DFT results

Crystal	System	Functional	Strain energy [meV per atom]	Mean biaxial stress (tension positive) [GPa]
cotunnite HfO2	+1% (010) biaxial strain	DFT-LDA	3.117	5.244